Calculated properties

bare (100) face of TiC, butanethiol adsorbed, in-plane cell area 1.21 nm², pressure of the gas 10 Pa | transition-state theory on optB88-vdW//r2SCAN+rVV10 (remark: not checked against measurements) | log10(θ) at adsorption-desorption equilibrium for the intact molecule, 250 °C, reactions ignored: -3.8
initially bare β-Si₃N₄(101̄0) surface after substitution of 3 F for each of 1.5 N atoms per nm², removal of one surface atom as SiF4(g), 1.32 nm² surface cell | HSE06//r2SCAN+rVV10 (remark: not checked against measurements; a rebuilt layer, which a real surface needn't reach; an upper bound) | ΔE_rem (minimum over sites found, any ligands supplied by the surface): 10.01 eV
10-cation-layer rutile (P42/mnm) TiO₂(001) slab in vacuum, 2×2 surface unit cell, area 84 Å², H₂O adsorbed on both sides, 12 on each | r2SCAN+rVV10 (remark: not checked against measurements; some molecules are loosely bound and turn easily; sensitive to the arrangement of H) | avg. bond length (cation layer no. 1 from the higher-vacuum-level surface): 1.936 Å | avg. bond length (cation layer no. 2 from the higher-vacuum-level surface): 1.947 Å | avg. bond length (cation layer no. 3 from the higher-vacuum-level surface): 1.952 Å | avg. bond length (cation layer no. 4 from the higher-vacuum-level surface): 1.952 Å | avg. bond length (cation layer no. 5 from the higher-vacuum-level surface): 1.953 Å | avg. bond length (cation layer no. 6 from the higher-vacuum-level surface): 1.953 Å
clean (0001) face of Al₂O₃ in the alpha phase, C atom (in CH3Al; bonded to 3 H and Al) of reacted AlHMe2 (split into CH3Al (on O), H (on Al) and CH3 (on Al)), coverage = 0.73/nm2 | r2SCAN on r2SCAN+rVV10 geometries (remark: other products may be lower) | ground-state q_Bader(C): -0.77 e | Bader charge on core-ionised C, counting the hole's positive charge: -1.39 e | adsorbate's uptake of Bader electrons in response to core ionisation (overstates the charge transfer): 0.12
amorphous InGaZnO4 of low density (4.75 g/cm³), O atom (bonded to 1 In and 2 Zn at 1.88 to 2.01 Å), defect-free, quenched sample 8 | HSE06 on r2SCAN geometries (remark: such values missed their lab check; a learned potential made the glass) | ¹⁷O quadrupole coupling C_Q (eQV_zz/h): 5.19 MHz
O interstitial in 2:1:1 (In:Ga:Zn) amorphous In-Ga-Zn oxide, at a site where it rests at charge 0 as a peroxide ion, with O bonded to Ga at 1.87 Å, In at 2.22 Å, and O bonded to Zn at 2.12 Å, In at 2.13 Å, In at 2.50 Å | HSE06 (relaxed in HSE06) (remark: a learned potential made the glass; not checked against measurements, and a related check on crystals missed; the RPA puts such levels lower in energy; one site in one model; includes a lasting rearrangement of the glass) | trap depth Ec − Et (0/-2): 1.01 eV
SiH₃ adsorbate on the (0001) surface of α-quartz SiO₂ with a geminal silanol coverage of 9.7 per nm², molecular adsorption, coverage 0.70 nm⁻² | rev-vdW-DF2//r2SCAN+rVV10 (remark: the same calculation in r2SCAN+rVV10 missed its lab check) | adsorption energy E_ads (negative = exothermic): -0.16 eV
Ni(Me-amd)2 adsorbed on Al/Ni-terminated NiAl(110), Me-amd: N,N'-dimethylacetamidinate | detailed balance with unit sticking on optB88-vdW//rev-vdW-DF2 (remark: the same calculation in rev-vdW-DF2 missed its lab check on binding energies) | log10 of the desorption rate constant in s⁻¹ at 200 °C: -15.0 | log10 of the desorption rate constant in s⁻¹ at 300 °C: -8.7 | log10 of the desorption rate constant in s⁻¹ at 400 °C: -4.3